Calculated properties

crystal	case	theory	remark	result
bare Cu(111)	ordered monolayer of the thiol C12H23F3S (R-SH → RS* + ½ H2, R = 12,12,12-trifluorododecyl)	r2SCAN+rVV10 on rev-vdW-DF2 geometries	not checked against measurements; without the metal adatoms that real thiolates bind; a small difference, which magnifies errors	reaction energy per added molecule (on going from 3.04 to 3.64 per nm², negative if favourable) -2.4 eV; reaction energy per added molecule (on going from 3.64 to 4.55 per nm², negative if favourable) -2.1 eV
amorphous HfO₂ surface with an OH density of 6.7 nm⁻²	inhibitor layer of butylphosphonic acid (bound by BuPO3H2 + OH* → PC4H10O3* + H2O), slab cell with a surface area of 1.19 nm²	rev-vdW-DF2//r2SCAN+rVV10	r2SCAN+rVV10 missed its lab check on layers' densities and losses; one patch of a glass that a learned potential made; sensitive to the site; some protons have moved	reaction energy per added molecule (from 0 to 0.8 per nm²) -1.81 eV; reaction energy per added molecule (from 0.8 to 1.7 per nm²) -1.76 eV; reaction energy per added molecule (from 1.7 to 2.5 per nm²) -1.67 eV; reaction energy per added molecule (from 2.5 to 3.3 per nm²) -1.14 eV; reaction energy per added molecule (from 3.3 to 4.2 per nm²) -0.82 eV
methylated amorphous SiO2 (a model of SiOCH), with 2.8 Si-CH3 and 1.4 OH per nm²	inhibitor layer of trimethoxy(phenyl)silane (bound by SiPh(OMe)3 + H* → SiC8H11O2* + CH4O), 1.45 nm² cell	r2SCAN+rVV10	this method missed its lab check on layers' densities and losses; another form might fill its gaps; one patch of a glass that a learned potential made; the slab may have a lower form; this layer may not form	reaction energy per added molecule (from 0 to 0.7 per nm²) -0.73 eV; reaction energy per added molecule (from 0.7 to 1.4 per nm²) 0.48 eV
bare W(110)	ordered monolayer of the phosphonic acid C4H11O3P (R-PO(OH)2 → RPO3* + H2, R = butyl)	r2SCAN+rVV10 on rev-vdW-DF2 geometries	not checked against measurements; a small difference, which magnifies errors	reaction energy per added molecule (on going from 3.54 to 4.04 per nm², negative if favourable) -4.1 eV; reaction energy per added molecule (on going from 4.04 to 4.72 per nm², negative if favourable) -3.9 eV
amorphous Al2O3 with 7.2 OH per nm²	inhibitor layer of butylsilane (bound by SiH3(nBu) + H* → SiC4H11* + H2), 1.11 nm² cell	optB88-vdW//r2SCAN+rVV10	r2SCAN+rVV10 missed its lab check on layers' densities and losses; one patch of a glass that a learned potential made; sensitive to the site; the slab has a lower form	reaction energy per added molecule (from 0 to 0.9 per nm²) -1.66 eV; reaction energy per added molecule (from 0.9 to 1.8 per nm²) -1.77 eV; reaction energy per added molecule (from 1.8 to 2.7 per nm²) -1.34 eV; reaction energy per added molecule (from 2.7 to 3.6 per nm²) -1.34 eV